DFT results

When the gas-phase dissociation InMe2(dmae)⁺ → InMe2 + dmae⁺ (rearranged) (dmae: 2-dimethylaminoethoxo) is calculated with ωB97M-V//ωB97X-D3(BJ) (remark: not checked against measurements), the dissociation energy D_0 is 0.97 eV.